First-principles data

- α-cristobalite SiO2(101) with 4.9 Si-H per nm², recoil ejection of O from the surface, kick along the outward normal to the O atom, which has 2 O-Si bonds to the surface and lies 1.34 Å below the highest atom, 1.63 nm² cell at 0 K, one trajectory after a recoil of 12.53 eV: r2SCAN molecular dynamics restoring force on O at 4.49 fs 5.80 eV/Å, restoring force on O at 9.61 fs 7.23 eV/Å, restoring force on O at 15 fs 5.44 eV/Å, restoring force on O at 23.51 fs 2.13 eV/Å, restoring force on O at 34.95 fs 1.79 eV/Å, restoring force on O at 51.24 fs 0.78 eV/Å
- bare monoclinic ZrO2(-111), recoil ejection of O from the surface, kick along the outward normal to the O atom, which has 3 O-Zr bonds to the surface and lies 0.45 Å below the highest atom, 1.33 nm² cell at 0 K, one trajectory after a recoil of 10.53 eV: r2SCAN molecular dynamics restoring force on O at 56.19 fs 0.51 eV/Å, restoring force on O at 70.68 fs 0.30 eV/Å
- bare anatase TiO2(101), recoil ejection of O from the surface, T = 0 K, cell area A = 1.16 nm², E_recoil = 10.32 eV, outward and ⊥ surface, O bound to 3 substrate Ti atoms, height −0.64 Å relative to the topmost atom, single trajectory: r2SCAN molecular dynamics restoring force on O at 59.15 fs 0.42 eV/Å